Calculated properties

compound, symmetry, theory, stiffness coefficient c11 [GPa], stiffness coefficient c12 [GPa], stiffness coefficient c13 [GPa], stiffness coefficient c33 [GPa], stiffness coefficient c44 [GPa], stiffness coefficient c14 [GPa]
Sc2SbTe, R3m, r²SCAN+rVV10, 112, 39.0, 48.5, 128, 47.9, -10.5